Calculated properties

LDA on r²SCAN+rVV10 geometries gives a freestanding HfO₂ membrane with (111) faces and 6 cation layers, derived from the polar oIII polymorph (Pca2_1) (polar c axis, 1 OH⁻ and 1 H⁺ on the positive and negative faces respectively, doping 2 Al_Hf and 1 O vacancy per 45 Å², dopants at the positive-face surface cation layer) (remark: not checked against measurements; includes a lasting rearrangement of the host) a dissolution energy of α-Al₂O₃ in the host, with monoclinic HfO₂ expelled of 0.518 eV per Al.

r²SCAN+rVV10 predicts that an M-phase (P21/c) ZrO₂ (1̄11) film with 6 layers of metal ions and vacuum on both sides (bare, Al_Zr (1) and F_O (1) per 44 Å² cell, both in the first subsurface cation layer) (remark: not checked against measurements) has a ΔE_sol per Al dopant, α-Al2O3 + HF → m-ZrO₂ + H₂O of 0.230 eV per Al and a Δ(E_vac,near − E_vac,far) on doping (faces near to and far from the dopants) of 0.05 eV.